DFT results

We ran r²SCAN with spin–orbit coupling on monoclinic C18H6Br2N2O2 (P2_1/c, no. 14) and found that its VB spin splitting is 0.00 meV, its VB spin-splitting coefficient α is 0.00 eV Å, its magnitude of the conduction-band spin splitting is 0.00 meV and its linear spin-splitting coefficient of the conduction band is 0.00 eV Å.